With DFT-r2SCAN, we obtain for Co-site In (In(Co)) in PtCoO₂ in R3̄m, no. 166 (site fraction 1/7) a ΔE_sub of 0.78 eV.

With DFT-HSE06, we obtain for Nb-site La (La(Nb)) in monoclinic AlNbO₄ (site fraction 1/6) a lattice constant a of 12.35 Å, a cell length b of 3.823 Å, a unit-cell edge length c of 6.448 Å, a mean dopant-site bond length (CN = 6) of 2.397 Å and a ΔV_atom/V_atom of 3.996 %.

Calculations on TaMoSi in Pnma, no. 62 with SevenNet-l3i5 (machine-learned potential) yield an incompressibility of 210 GPa.

Calculations on neutral interstitial Li (Liᵢ) in ordered In₀.₂Ga₀.₈P₀.₄As₀.₆ in I4̄m2, no. 119 (50-atom simulation cell, with respect to the elemental phases) with DFT-HSE06 (remark: doubtful: it includes the strain energy of another functional's geometry) yield an energy of formation of 0.72 eV.

Calculations on the (101) surface of Zr₅VRu₄ in P4/mmm, no. 123 (12.7 Å thick) with DFT-r2SCAN yield an E_vac − E_F of 3.65 eV.

With DFT-HSE06, we obtain for the (112̄0) surface of HfTeH₂ in R3m, no. 160 (7.1 Å thick) a VBM depth below vacuum of 5.33 eV.

With DFT (LDA), we obtain for the (100) surface of ordered Cd₀.₂Hg₀.₈S₀.₄Se₀.₆ in Imm2, no. 44 (6.4 Å thick) a theoretical band gap of 0.79 eV.

Calculations on a neutral Si vacancy (site 2 of 3) in Ge2Si3 in I-4m2 (30-atom cell, Ge-rich) with DFT-r2SCAN yield an energy of formation of 3.93 eV.

With r2SCAN+D3(BJ), we obtain for S substituting for Te in Y8GeTe3Se3 in R-3m (1 in 6) (remark: doubtful: it includes the strain energy of another functional's geometry) a ΔE_sub of -1.42 eV.

Calculations on a (110) film of FeSi2 (about 8 Å thick) with PBEsol+DMFT yield a maximum long-time d-shell magnetic moment in the paramagnetic phase of 0.340 μB, a largest instantaneous d-shell magnetic moment of 1.727 μB and a mass enhancement m*/m of 1.336.

With DFT-PBEsol, we obtain for Zn-site Al (Al(Zn)) (site 1 of 3) in Cd₃Zn₃S₅Se in P1, no. 1 (site fraction 1/6) a theoretical widest band gap in the vicinity of the Fermi level of 0.987 eV and a theoretical HOMO-LUMO energy gap ΔE_HL of 0.000 eV.

With vdW-DF-C09, we obtain for the (110) surface of Ir₂ZnGa in P4/mmm, no. 123 (6.4 Å thick) an E_vac − E_F of 5.00 eV.

Calculations on Si substituting for O (site 3 of 4) in CaGe2O5 in Pbam (1 in 20) with r2SCAN+D3(BJ) yield a ΔE_sub of 5.20 eV.

Calculations on Mg4Au3In in R-3m with DFT-r2SCAN yield a mean atomic volume of 18.5 Å^3/atom.

Calculations on the (010) surface of MgBeCd₂Te₄ in Cm, no. 8 (6.6 Å thick) with DFT-HSE06 yield a surface formation energy of 0.27 J/m2.

Calculations on MgZn₂Se₃ in I4̄m2, no. 119 with r2SCAN+D3(BJ) yield a theoretical widest band gap in the vicinity of the Fermi level of 2.318 eV and a theoretical HOMO-LUMO energy gap ΔE_HL of 2.318 eV.